Simulation summary

Compound & System & Functional & Remark & Soft-mode wavenumber along a [cm-1] & Frequency of the soft mode polarized along b [cm-1] & Soft TO mode frequency for E ∥ c [cm-1] & Soft-mode share of the a-axis lattice permittivity & Proportion of the ionic dielectric response along b arising from the soft phonon & Soft-mode fraction of the ionic dielectric tensor component ε$_{ion}$,cc \\
\hline
(111) superlattice composed of the perovskites BaTiO$_3$ and CaTiO$_3$ & 1/1 cation-layer sequence, fully relaxed, R3 symmetry, pseudocubic axes in ascending order a ≤ b ≤ c & PBEsol & the same calculation in r2SCAN+rVV10 missed its lab check; the cell is polar, so this may be a frozen ferroelectric's response & 117 & 117 & 117 & 0.11 & 0.11 & 0.11 \\
In/Ta-substituted CaTiO$_3$ in the perovskite structure (1 Ti-site In and 1 Ti-site Ta per 8 f.u.) & most stable configuration found, fully relaxed, P1 symmetry, pseudocubic a ≤ b ≤ c & LDA & the same calculation in r2SCAN+rVV10 missed its lab check; the cell is polar, so this may be a frozen ferroelectric's response & 87 & 63 & 110 & 0.25 & 0.21 & 0.15 \\
La/Li-substituted BaTiO$_3$ in the perovskite structure (1 Ba-site La and 1 Ba-site Li per 8 f.u.) & lowest-energy config. found, stress = 0, SG P4mm, pseudocubic a ≤ b ≤ c & LDA & the same calculation in r2SCAN+rVV10 missed its lab check; the cell is polar, so this may be a frozen ferroelectric's response & 71 & 71 & 80 & 0.76 & 0.76 & 0.18 \\
rock-salt MgO with 2 Li for Mg and 2 F for O in 16 formula units & lowest arrangement found, stress-free, space group Fmmm, pseudocubic axes a ≤ b ≤ c & LDA & the same calculation in r2SCAN+rVV10 missed its lab check & 293 & 429 & 429 & 0.20 & 0.24 & 0.24 \\
rocksalt CaO with 2 Ca replaced by Ba in a supercell of 16 formula units & one quasi-random cell, stress-free, space group Fmmm, pseudocubic axes a ≤ b ≤ c & PBEsol & the same calculation in r2SCAN+rVV10 missed its lab check & 93 & 93 & 111 & 0.15 & 0.15 & 0.35 \\
(001) superlattice composed of the perovskites SrTiO$_3$ and SrHfO$_3$ & 1/3 layers, relaxed at zero stress, Pc, referred to pseudocubic axes, a ≤ b & r2SCAN+rVV10 & this method missed its lab check; the cell is polar, so this may be a frozen ferroelectric's response; omits the quantum motion that keeps real SrTiO3 non-polar & 270 & 270 & 98 & 0.09 & 0.09 & 0.11 \\
rutile TiO$_2$ with 1 Ti replaced by Y and 1 O by Cl in a supercell of 16 formula units & energetically most favorable arrangement found, stress-free monoclinic cell (Cm), referred to ideal rutile axes with a ≤ b & LDA & the same calculation in r2SCAN+rVV10 missed its lab check; the rutile cell can't hold a distortion that may lower it; the cell is polar, so this may be a frozen ferroelectric's response; its symmetry isn't settled; undoped rutile TiO2 comes out much too soft & -13 & -13 & 77 & 0.49 & 0.49 & 0.40 \\
Si-doped BaZrO$_3$ perovskite (1 Si replacing Zr per 8 f.u.) & stress-free, space group Cm, pseudocubic axes a ≤ b ≤ c & r2SCAN+rVV10 & this method missed its lab check; functionals disagree on how polar it is; the cell is polar, so this may be a frozen ferroelectric's response; its symmetry isn't settled & 119 & 119 & 119 & 0.15 & 0.15 & 0.20 \\
Zn/Nb-substituted CaTiO$_3$ in the perovskite structure (1 Ti-site Zn and 2 Ti-site Nb per 8 f.u.) & most stable configuration found, fully relaxed, P1 symmetry, pseudocubic a ≤ b ≤ c & LDA & the same calculation in r2SCAN+rVV10 missed its lab check; the cell is polar, so this may be a frozen ferroelectric's response & 59 & 59 & 80 & 0.23 & 0.37 & 0.10 \\
rutile-type TiO$_2$ with 1 substitutional Ga on the Ti sublattice and 1 interstitial Li per 16-formula-unit cell & energetically most favorable arrangement found, stress-free monoclinic cell (Cm), referred to ideal rutile axes with a ≤ b & r2SCAN+rVV10 & this method missed its lab check; the rutile cell can't hold a distortion that may lower it; undoped rutile TiO2 comes out much too soft & 103 & 79 & 96 & 0.12 & 0.15 & 0.20 \\
perovskite-type BaZrO$_3$ in which gallium replaces 1 of the zirconium atoms and fluorine replaces 1 of the oxygen atoms in 8 formula units & most stable configuration found, fully relaxed, P1 symmetry, pseudocubic a ≤ b ≤ c & LDA & the same calculation in r2SCAN+rVV10 missed its lab check; functionals disagree on whether it's polar; the cell is polar, so this may be a frozen ferroelectric's response; its symmetry isn't settled & 118 & 118 & 111 & 0.14 & 0.17 & 0.25 \\
(110) superlattice composed of the perovskites BaTiO$_3$ and BaSnO$_3$ & 2 and 2 cation planes in turn, stress-free, space group Pma2, pseudocubic axes a ≤ b & LDA & the same calculation in r2SCAN+rVV10 missed its lab check; the cell is polar, so this may be a frozen ferroelectric's response & 82 & 82 & 138 & 0.11 & 0.11 & 0.22 \\